the gas-phase dissociative electron attachment e⁻ + W(OH)3 → W(OH)2 + OH⁻ was studied in ωB97M-V//ωB97X-D3(BJ) (remark: not checked against measurements; a ground state's spin is unsure), where its thermodynamic threshold energy at 0 K equals 2.38 eV.
SiMe3F adsorbed on TiN(111), with a full layer of NH in the places of the next N (adsorbed without dissociation, 1.08/nm²) was studied in rev-vdW-DF2 (remark: not checked against measurements; an idealized termination), where its adsorption energy (negative if bound) equals -0.38 eV.
Within r2SCAN meta-GGA, an In atom (neighbours O at 2.06, 2.09, 2.25 and 2.49 Å; H at 1.82 Å; nearest metal Zn at 3.28 Å; 1.82 Å from the defect) at interstitial H (charge -1; as H on metal; nearest metals In at 1.8 Å, In at 2.0 Å, Ga at 2.8 Å, Zn at 3.3 Å and Zn at 3.4 Å) in amorphous phase of In-Ga-Zn-O with 4:2:3 cation stoichiometry (remark: not checked against measurements; a learned potential made the glass; usually not the lowest form at this charge; includes a lasting rearrangement of the glass; without the cell's charged background, about 0.2 eV higher per unit of positive charge; with the core hole its sign may differ) is found to have an In 1s binding energy shift in the initial-state approximation, relative to the In mean in the pristine film of 0.42 eV and a ΔE<sub>B</sub>(In 1s, initial state) with respect to the same site in the defect-free cell of 0.29 eV.
Within r2SCAN + T-matrix and Boltzmann transport, Sc on C's site in 3C-SiC (F-43m) (charge +3, Sc relaxed off the site, like an interstitial beside a vacancy, no free-carrier scattering, 1e20 defects/cm³, 300 K, relaxation-time approximation) (remark: this method missed its lab check on dopants that give free carriers; the defect's scattering is probably a little low; rough, as an atom is too loosely held to be harmonic) is found to have a phonon frequency f_50 at 50% of the accumulated κ<sub>ph</sub> of 3.5 THz and a Λ<sub>ph</sub> at 50% cumulative κ<sub>ph</sub> of 310 nm.
A Ga atom (neighbours O at 1.80, 1.82, 1.83 and 1.87 Å; nearest metal Ga at 2.96 Å; 3.23 Å from the defect) at an O vacancy (charge +1; the missing O was bonded to 3 Ga; nearest metals Ga at 1.5 Å, Ga at 1.8 Å, Ga at 2.3 Å, Ga at 3.2 Å and Ga at 3.3 Å) in a-Ga<sub>2</sub>O<sub>3</sub> was studied in r2SCAN meta-GGA (remark: not checked against measurements; a learned potential made the glass; this method's Ga and In couplings were 30 to 70% too small in two measured radicals; the isotropic part lacks core polarization; this form is never the stable one in HSE06), where its ⁶⁹Ga isotropic hyperfine coupling constant equals -36.6 MHz, its ⁶⁹Ga hyperfine tensor eigenvalue closest to zero equals -35.4 MHz, its principal ⁶⁹Ga hyperfine coupling constant of intermediate magnitude equals -36.8 MHz and its principal value of A(⁶⁹Ga) with the largest magnitude equals -37.7 MHz.
gaseous [AlMe2(OiPr)]2 was studied in PBE0-D3(BJ), where its Al-C bond length (central atom to ligand) equals 1.960 Å, its shortest centre–ligand Al–O bond length equals 1.854 Å, its r<sub>max</sub>(Al–O), central atom to ligand equals 1.857 Å, its intrinsic atomic orbital charge on the central Al equals 1.20 e, its net Bader charge on the Al center equals 2.42 e and its internuclear distance between the central atoms equals 2.814 Å.
Within DD-PBE0, F on O's site in amorphous In-Zn oxide (In:Zn = 2:1) (at an O site originally bonded to In at 2.04 Å, In at 2.05 Å, In at 2.11 Å) (remark: a learned potential made the glass; not checked against measurements; one site in one model; the ion has left its site, so it's more like an interstitial near a neutral vacancy) is found to have a (1+/1−) thermodynamic transition level below the conduction band edge of -0.73 eV.
wz-GaN:Mg,Ti with 8.33% Mg and 8.33% Ti as percentages of all cation sites ((0001) growth plane, 0% biaxial strain, one quasi-random Ga<sub>40</sub>Mg<sub>4</sub>Ti<sub>4</sub>N<sub>48</sub> simulation cell, free of domain walls) was studied in r2SCAN+rVV10 (remark: this method missed its lab check), where its effective piezoelectric coefficient d<sub>33</sub>,f of a clamped film along the film normal equals 2.91 pm/V.
Within ωB97M(2)//PBE0-D3(BJ), the gas-phase reaction AlMe2(OiPr) + NH3 → AlMe2(NH2) + iPrOH (remark: not checked against measurements; the saddle lies below the separated products; the reactants first form a complex; the barrier from the reactants' complex may be much higher) is found to have an enthalpy of activation at 298 K (one step, relative to separated reactants) of -23.1 kJ/mol.
an extra Ca atom in organosilicate glass (SiCOH) with one methyl group to three Si (charge +1, Fermi level at mid-gap, mean over cells' lowest sites) was studied in r2SCAN+rVV10 on r2SCAN geometries (remark: not checked against measurements; the glass is a bond-switching model), where its incorporation energy with respect to bulk Ca equals -0.56 eV and its solution energy relative to a free calcium atom equals -2.79 eV.
Within LDA on r2SCAN+rVV10 geometries, an isolated slab with 5 metal-atom layers built from bulk P21/c HfO<sub>2</sub> in the (-111) orientation (after adsorption of 3 H<sub>2</sub>O per 44 Å² on each of the two surfaces) (remark: not checked against measurements; sensitive to the arrangement of H) is found to have an abs. face-to-face vacuum-level offset of 0.00 eV.
Within r2SCAN+rVV10, a loss peak (mostly the O-H stretch of OH bonded to Si) in the infrared difference spectrum (after less before, reacting groups only, field normal to the surface, 20 cm-1 line width) of the step O-H* + Si(nPr)Cl3 → O-Si(nPr)Cl2* + HCl on α-cristobalite SiO<sub>2</sub>(101) slab bearing 4.9 single silanols (≡Si-OH) per square nanometer of surface (lateral cell size 1.6 nm²) (remark: not checked against measurements; the product may have lower forms) is found to have an equivalent single-line IR intensity of the bleach (peak-height basis, per cell) of 5.9 km/mol.
the gas-phase reaction Li(OEt) → Li(OH) + C2H4 was studied in r2SCAN-D4//PBE0-D3(BJ) (remark: not checked against measurements), where its enthalpy of activation, ΔH‡, at T = 298 K for one step equals 235.4 kJ/mol.
the elementary step CH<sub>3</sub>CH<sub>2</sub>OH* + Cl* → CH<sub>3</sub>CH<sub>2</sub>O* + HCl* on Ir(111) was studied in optB88-vdW//rev-vdW-DF2 (remark: the same calculation in rev-vdW-DF2 missed its lab check), where its reaction barrier referenced to the separately adsorbed reactants equals 1.25 eV.
the reaction Al(N(CH3)2)2(CH3)* → Al(N(CH3)2)(CH3)* + N(CH3)2* on Al-terminated γ-TiAl(110) was studied in RPBE//rev-vdW-DF2, where its reaction barrier measured from the adsorbed reactant equals 0.77 eV and its transition-state level on the energy profile, with the gas-phase reactant as zero equals -0.45 eV.
Within ωB97M-V//r2SCAN+rVV10, RuO<sub>4</sub> adsorbate on a substrate-free MoS<sub>2</sub> monolayer (adsorbed without dissociation, 0.72/nm²) (remark: not checked against measurements) is found to have an adsorption energy (negative if bound) of -0.39 eV.
The point defect Mn<sub>Si</sub> in diamond cubic Si (charge 0, spin 3/2, about C3v symmetry, nucleus: Si with 4 Si at 2.33 to 2.36 Å, 3.85 Å from the atom with the most spin, mean of 3 alike) was studied in DD-PBE0 on HSE06 geometries (remark: may be spin-contaminated; the isotropic part lacks core polarization), where its Si-29 contact hyperfine constant equals -3.52 MHz and its A<sub>dip</sub>(²⁹Si) (A∥ = A<sub>iso</sub> + 2A_dip) equals -0.29 MHz.
monoclinic HfO<sub>2</sub> (P21/c) alloyed with Ti at 12.5% of the metal sites (film constrained in plane to the (001) net of the polar phase, biaxially strained by +2%, own lowest-energy orientation, alloy modeled by one Hf<sub>28</sub>Ti<sub>4</sub>O<sub>64</sub> SQS) was studied in r2SCAN+rVV10, where its unit-cell angle β equals 99.6 °, its cell volume divided by the number of cation sites equals 33.78 Å³ and its mean in-plane stress (tensile positive) equals -0.3 GPa.
Within r2SCAN+rVV10, the reaction MoO2Cl2 → MoO2Cl2* (between the inhibitors) at a full inhibitor layer of trimethoxy(propyl)silane (bound by Si(nPr)(OMe)3 → SiC6H15O3* + ½ H2; 1.9 per nm²) on clean ruthenium (0001) surface (lateral cell area: 1.57 nm²) (remark: not checked against measurements; the inhibitors move aside, over an unknown barrier) is found to have an energy change of reaction from isolated reactants to adsorbed products of -2.07 eV.
the reactant adduct in the vapor-phase protolysis step AlCl3 + N2H4 → Al(NH2NH)Cl2 + HCl (singlet spin state) was studied in PW6B95-D3(BJ)//ωB97X-D3(BJ) (remark: not checked against measurements), where its H<sub>rel</sub> (298 K, separated reactants as zero) equals -160.9 kJ/mol.
the gas-phase dissociative electron attachment e⁻ + SiCl2(SMe) → SiCl(SMe) + Cl⁻ was studied in CCSD(T)//ωB97X-D3(BJ) (remark: not checked against measurements), where its thermodynamic threshold energy at 0 K equals -0.76 eV.
the gas-phase reaction BMe2(NHiPr) → BHMe2 + HN=CMe2 was studied in PBE0-D3(BJ), where its modulus of the imaginary harmonic frequency of the transition structure equals 199 cm⁻¹, its C-H distance of the breaking bond at the TS equals 2.008 Å, its B-N distance of the breaking bond at the TS equals 1.749 Å and its forming B-H bond length in the transition state equals 1.246 Å.
Within r2SCAN + Boltzmann transport, Rh<sub>2</sub>Si (Pnma) (remark: this method missed its lab check; the mean free path is too short for Boltzmann transport to be reliable) is found to have a phonon-limited electrical resistivity along a at 373 K of 74.8 uOhm cm, an electron-phonon resistivity at 373 K along [010] of 80.3 uOhm cm, an electron-phonon resistivity at 373 K along [001] of 53.0 uOhm cm and a phonon-limited electrical resistivity at 373 K, averaged over directions of 67.1 uOhm cm.
Within r2SCAN meta-GGA, the point defect S<sub>O</sub> in Dy<sub>2</sub>O<sub>3</sub> (Ia-3) is found to have a sulfur Bader net charge at a total defect charge of +6 of 2.55 e, a sulfur Bader net charge at a total defect charge of +4 of 0.96 e, a sulfur Bader net charge at a total defect charge of +2 of -0.30 e, a sulfur Bader net charge at a total defect charge of 0 of -1.29 e and a sulfur Bader net charge at a total defect charge of -1 of -1.31 e.